Calculated properties

At the ωB97X-D3(BJ) level, the TS of the addition reaction MoO2Br2(g) + SiH4(g) → Mo(SiH3O)(OH)Br2(g) (reaction path with 2S+1 = 1) shows a H-Si distance (breaking bond) of 1.79 Å, a H-Si Mayer bond order (breaking bond) of 0.43, a H-O distance (forming bond) of 1.25 Å, a H-O Mayer bond order (forming bond) of 0.45, a Si-O distance (forming bond) of 1.98 Å and a Si-O Mayer bond order (forming bond) of 0.58.